Computed values

[rVV10] SnGeBi4Te8 (P-1), sheet, 2 ML: CBM depth below vacuum = 4.56 eV
[PBE] Sr4H4Br3Cl (I4mm): ε_∞ (isotropic average) = 3.764, orientationally averaged refractive index in the long-wavelength limit = 1.940, birefringence Δn (n_e − n_o) = -0.001
[PBEsol] TaWMo10 (I4/mmm): V/N = 15.5 Å³ per atom
[LDA] MnNiF4 (Cmmm), Cu substituting for Ni, 1 in 4: net spin magnetization integrated over the cell = 13 Bohr magnetons, largest local magnetic moment (spin contribution) = 4.362 Bohr magnetons